| formula | space group | functional | result |
|---|---|---|---|
| WB2 | R-3m | PET-OMAD-S (machine-learned potential) | frequency of the lowest Γ-point optical mode (negative values denote imaginary frequencies) 130.7 cm^-1 |
| yttrium silver telluride (YAgTe2) | P-42_1m | DFT (r2SCAN) | frequency of the lowest Γ-point optical mode (negative values denote imaginary frequencies) 39.60 cm^-1; direction-averaged lattice contribution to the thermal conductivity at room temperature 1.021 W/(m·K); in-plane (⊥ c) lattice thermal conductivity at room temperature 1.018 W/(m·K); lattice contribution to the c-axis thermal conductivity at room temperature 1.029 W/(m·K); average lattice thermal conductivity of the isotopically pure crystal at room temperature 1.023 W/(m·K) |